Calculated properties

Compound & Symmetry & Case & Theory & Result \\
\hline
Br1 Ca2 N2 & C2/c & - & r2SCAN & density of states within about 0.2 eV of the Fermi level 0.345 states/eV per atom \\
Ta7W & C2/m & - & r2SCAN & volume 17.8 Å³/atom \\
L12 Ni$_{3}$Fe & Pm$\bar{3}$m & +4.5% biaxial strain in the (111) plane, other dimensions held & HSE06 & calculated band gap 0.00 eV \\
ordered Ni$_{2}$Sn$_{0.5}$Si$_{0.5}$O$_{4}$ & F$\bar{4}$3m & spins up-up-down-down & HSE06 & calculated smallest direct gap 3.353 eV; largest spin moment on one atom 1.711 μB; energy relative to the parallel start 7.875 meV per Ni atom \\